DFT results

At the HSE06 hybrid DFT level, the InAgSTe(010) surface (space group Cc, No. 9) (8.6 Å film) shows a calculated VBM–CBM gap of 2.09 eV. At the HSE06+D3(BJ) level, ordered Ta0.25Nb0.75S2 (space group R-3m, No. 166) (remark: doubtful: it includes the strain energy of another functional's geometry) shows a formation energy of -1.20 eV per atom. At the r²SCAN+D3(BJ)-ATM+SOC level, a Rb_Cs center (next to 2 Cs and 8 I) in LaCs3I6 (space group P4_2/m, No. 84) (1 in 12) (remark: doubtful: it includes the strain energy of another functional's geometry) shows an energy of substitution of 0.20 eV. According to HSEsol+SOC, the Bi2Ti6P(10-10) surface (space group P-62m, No. 189) (12.5 Å film) has a mean density of states in a window of roughly ±0.2 eV centred on EF of 0.457 states/eV per atom. At the PET-OMAD-S (machine-learned potential) level, the (100) surface of YZnGa3 (space group I4mm) (10.4 Å film) shows a surface energy per unit area of 0.77 J m-2. At the r2SCAN meta-GGA level, Bi5Sn2Sr4 (space group P2/m, No. 10) shows a formation energy of -0.68 eV per atom. According to DFT (PBEsol), HfCrCN (space group P4/mmm, No. 123) has a mean density of states in a window of roughly ±0.4 eV centred on EF of 0.405 states/eV per atom and a highest spin magnetic moment among all atomic sites of 2.175 Bohr magnetons. According to MS0, the (100) surface of Hf2PdSi2 (space group Immm) (7.6 Å film) (remark: doubtful: it includes the strain energy of another functional's geometry) has a surface energy per unit area of 2.26 J m-2. At the vdW-DF-cx level, the Cr5W(110) surface (space group C2/m, No. 12) (11.0 Å film) shows a work function of 4.27 eV. According to r2SCAN meta-GGA, the Zn6AuPt2(010) surface (space group C2/m, No. 12) (5.7 Å film) has a work function of 4.51 eV. At the r2SCAN meta-GGA level, a neutral Fe_Sc center (20-fold site) in Fe3Sc (space group R-3m, No. 166) (36-atom cell) shows a mean density of states in a window of roughly ±0.4 eV centred on EF of 0.677 states/eV per atom, a spin polarization near the Fermi level of -53.61 %, a cell spin magnetic moment of 62.31 Bohr magnetons and a highest spin magnetic moment among all atomic sites of 3.292 Bohr magnetons. According to G0W0+BSE, ordered Rb0.5K0.5N3 (space group I422, No. 97) has a ground-state direct-exciton binding energy of 3.111 eV, a lowest dipole-allowed exciton energy of 6.529 eV and a n at 589 nm including e–h interaction of 1.605. According to r²SCAN+D3(BJ), a P_S center in AuAgS (space group P2_1/m, No. 11) (1 in 12) has an energy of substitution of 1.00 eV. According to r2SCAN meta-GGA, a neutral Se_S center (site 3 of 7) in HgCd7S7Se (space group R3m, No. 160) (48-atom cell) has a mean radial displacement of the defect's first coordination shell (positive outward) of 0.086 Å and a maximum displacement of a host atom from its unrelaxed position of 0.088 Å. According to HISS, a Ti_Cu center in delafossite CuLaO2 (space group R-3m, No. 166) (1 in 8) (remark: doubtful: differences from other cells or methods may come from unequal k-meshes, smearings or other settings) has a highest spin magnetic moment among all atomic sites of 1.340 Bohr magnetons. According to r2SCAN meta-GGA, Cd3Mg2S4Te (space group R3m, No. 160) has a lattice parameter a of 4.202 Å and a length of lattice vector c of 51.61 Å.